DFT results

Calculations on Zn at the fcc Cu Σ13(431)[-111] STGB (substituting for Cu, 1.02 solute atoms per nm²) with LAK + Landauer transport (remark: the same calculation in r2SCAN missed its lab check on pure metals' clean boundaries; may not be converged) yield an impurity-induced excess boundary resistance (resistance × area) of -0.008 fΩ m², a Sharvin-corrected specific resistance of 0.138 fΩ m², a R̄ of 13.7 % and a conductance per area from the Landauer formula of 0.9954 ×10¹⁵ S/m².